First-principles data

HISS gives an O vacancy near the interface of amorphous Al₂O₃ on cubic bixbyite In₂O₃(001) (0.1 Å into the amorphous Al2O3 from interface 1, at a site bonded to 2 Al + 2 In) (remark: one site in one model; shallow levels aren't counted; a nearby site is lower; a lower state of another sort isn't counted; includes a wider rearrangement of the stack; a lower structure may be missing) an equilibrium charge state (E_F at the VBM of bixbyite-phase In₂O₃) of 2 e and a net charge of the most stable defect state when E_F coincides with E_C of bixbyite In₂O₃ of 0.00 e.